Q: What does r2SCAN+D3(BJ)-ATM give for the point defect Cl_Se in AgAlSnSe4 [I-4, tetragonal] (1/20 substitution)?
A: The total spin magnetic moment of the cell is 1 μB and the maximum atom-resolved spin moment is 0.211 μB.

Task: estimate the hybrid DFT (HSE06) result for the point defect V_Sn (q = 0) in Zr4SnPN2 [P-6m2, hexagonal] (32-site supercell).
Answer: DOS near EF (about ±0.4 eV) 0.318 states/eV per atom

Task: estimate the DFT (r2SCAN) result for the point defect Cd_In (site 4 of 5) in In5GaP2Sb4 [Pmm2, orthorhombic] (1/10 substitution).
Answer: a 4.356 Å, length of lattice vector b 4.412 Å, lattice parameter c 19.12 Å, mean dopant-site bond length (CN = 4) 2.778 Å and relative change in mean atomic volume -0.537 %

Task: estimate the hybrid DFT (HSE06) result for the point defect Hf_Zr in ZrHg [P4/mmm, tetragonal] (1/16 substitution).
Answer: substitutional energy 0.3 eV

Task: estimate the HSEsol result for Fe9Co2Pt [P4/mmm].
Answer: DOS near EF (about ±0.4 eV) 0.329 states/eV per atom, spin polarisation of the electronic states near the Fermi level -37.00 % and maximum atom-resolved spin moment 3.197 μB

Task: estimate the r2SCAN+D3(BJ) result for the point defect V_As (q = 0) (site 3 of 6) in InGaAl4As6 [P3m1, trigonal] (relative to the pure elements, supercell of 48 atoms).
Answer: defect formation energy 4.4 eV

Q: What does SevenNet-0 (machine-learned potential) give for the point defect Cu_i (q = 0) in CdZn5SeTe5 [P3m1, trigonal] (relative to the pure elements, supercell of 36 atoms)?
A: The defect formation energy is 0.9 eV.

Task: estimate the HISS result for a freestanding sheet of TeSe2 [R-3m, rhombohedral] (3L).
Answer: E_vac − E_VBM 5.9 eV

Task: estimate the vdW-DF2 result for CsTiO6I [P312, trigonal] (remark: doubtful).
Answer: hole effective mass mh* harmonically averaged over directions 3.163 m_0

Q: What does rVV10 give for the point defect V_C (q = 0) (3-fold site) in CoC4N2H8O4 [C2/m, monoclinic] (38-site supercell) (remark: doubtful)?
A: The calculated largest energy gap near the Fermi level is 0.707 eV.

Q: What does hybrid DFT (HSE06) give for the point defect V_Cu (q = 0) in YCu6O8Cl [Fm-3m, cubic] (32-site supercell)?
A: The DOS near EF (about ±0.4 eV) is 0.300 states/eV per atom.

Task: estimate the hybrid DFT (HSE06) result for Ti2Ni2GaBi [I-42d, tetragonal].
Answer: volume per atom 17 Å^3/atom

Q: What does HSE03 give for a Ca3CuIn3Si2(10-10) slab [P-62m, hexagonal] (film thickness 12.5 Å)?
A: The calculated VBM–CBM gap is 0.0 eV.

Task: estimate the DFT (r2SCAN) result for Cs2SrSn2S4 [C2/m].
Answer: heat of formation -1.3 eV/atom

Task: estimate the revTPSS result for W3MoGe2Si6 [C2/m, monoclinic] (remark: doubtful: it includes the strain energy of another functional's geometry).
Answer: heat of formation -0.4 eV/atom

Task: estimate the HSEsol result for a Mg2Pb3S4Se(11-20) slab [R-3m, rhombohedral] (film thickness 6.0 Å).
Answer: calculated VBM–CBM gap 0.7 eV

Q: What does DFT-PBEsol give for a WRu6Al5(010) slab [Cmmm, orthorhombic] (film thickness 12.7 Å)?
A: The calculated VBM–CBM gap is 0.0 eV.

Q: What does r2SCAN+D3(BJ) give for the point defect F_O (site 1 of 2) in Na5InO4 [Pmmn, orthorhombic] (1/16 substitution)?
A: The substitutional energy is -0.5 eV.

Q: What does hybrid DFT (HSE06) give for RbKZn2P2 [P-3m1, trigonal]?
A: The volume per atom is 26 Å^3/atom.

Q: What does DFT-PBEsol give for a (11-20) film of Ho2CF2 (about 7 Å thick, with Er for the outermost Ho)?
A: The net spin moment is 1.4 μ_B/atom.

Task: estimate the DFT (r2SCAN) result for Co substituting for W in D019 WIr3 [P63/mmc] (1 in 6).
Answer: DOS near EF (about ±0.4 eV) 0.531 states/eV per atom, spin polarisation of the electronic states near the Fermi level -11.03 %, total spin magnetic moment of the cell 3.408 μB and maximum atom-resolved spin moment 2.304 μB

Task: estimate the PET-OMAD-S (machine-learned potential) result for a TiHfCN(110) slab [P4/mmm, tetragonal] (film thickness 4.4 Å).
Answer: E_surf 1.7 J/m²

Task: estimate the DFT (r2SCAN) result for the (110) surface of TaVW4 [P4/mmm] (4.4 Å film).
Answer: average nearest-neighbor distance 2.562 Å, slab thickness between the outermost nuclei 2.203 Å and minimum interatomic distance 2.517 Å

Task: estimate the DFT (r2SCAN) result for the (100) surface of RuGeSi [P4/nmm] (10.2 Å film).
Answer: average nearest-neighbor distance 2.394 Å, slab thickness between the outermost nuclei 8.847 Å and minimum interatomic distance 2.311 Å

Task: estimate the SG4 result for Au substituting for Cu (site 3 of 9) in Pd2AgCu9Sn4 [Pm] (1 in 18).
Answer: DOS near EF (about ±0.4 eV) 0.306 states/eV per atom

Task: estimate the rVV10 result for Sn2TeS6 [P-31m, trigonal].
Answer: lowest optical-branch frequency at the BZ center (negative for an imaginary mode) 61.12 cm^-1

Task: estimate the DFT (r2SCAN) result for MgRhSb [F-43m, cubic].
Answer: a 6.202 Å

Task: estimate the vdW-DF3-opt2 result for a Mg2ScCu(100) slab [I4/mmm, tetragonal] (film thickness 11.1 Å) (remark: doubtful).
Answer: DOS near EF (about ±0.2 eV) 0.709 states/eV per atom

Task: estimate the hybrid DFT (HSE06) result for an Ag2InGaTe4(100) slab [I-42m, tetragonal] (film thickness 6.3 Å).
Answer: E_vac − E_VBM 5.2 eV

Task: estimate the DFT (r2SCAN) result for TaWSi4 [C2/m, monoclinic].
Answer: DOS near EF (about ±0.4 eV) 0.232 states/eV per atom

Task: estimate the DFT (r2SCAN) result for the point defect B_Si (site 3 of 7) in Ge5Si7 [Pm, monoclinic] (1/14 substitution).
Answer: a 5.450 Å, length of lattice vector b 3.862 Å, lattice parameter c 11.63 Å, mean dopant-site bond length (CN = 4) 2.096 Å and relative change in mean atomic volume -3.670 %

Q: What does r2SCAN+SOC give for a silver tetrabromomercurate(101) slab [I-42m, tetragonal] (film thickness 5.4 Å)?
A: The electron affinity (EA) is 4.2 eV.